First-principles data

* (100)-oriented AsIrSe surface (Pca2₁, orthorhombic): r2SCAN+rVV10 surface formation energy 1.62 J m-2
* BPt₄ (P-3m1, trigonal): r²SCAN (remark: the magnetic order is undecided) magnetic moment 0.11 Bohr magnetons per atom
* Cd12As7Te2 (C2/m): r²SCAN formation enthalpy -0.21 eV per atom
* (023)-oriented AlFe₂RuSc₂ surface (Cmcm, orthorhombic): r²SCAN surface formation energy 1.94 J m-2
* InScTe₂ (R-3m, rhombohedral): r²SCAN density 5.59 g cm⁻³, cohesive energy 3.74 eV per atom, DOS at the Fermi level 0.103 per eV per atom
* LiO₆Sr₂Tc (I4/m, tetragonal): r²SCAN ε_elec from r2SCAN 5.24
* europium(II) metaborate (Pccn, orthorhombic): r²SCAN (remark: or more) m_h* along the heaviest direction 50 m₀, absolute VBM offset between spin channels 3 eV
* AsClO₄Sr₂ (Pbcm, orthorhombic): r²SCAN modulus of rigidity (G) 34 GPa, E-modulus 85 GPa